DFT results

cubic B6O13Zn4 (space group I-43m, no. 217)
functional: r2SCAN
electron Frohlich coupling: 1.98
electron polaron binding: 175 meV
electron polaron mass: 0.94 m_e
hole Frohlich coupling: 5.28
hole polaron binding: 492 meV
mean longitudinal polar phonon: 86 meV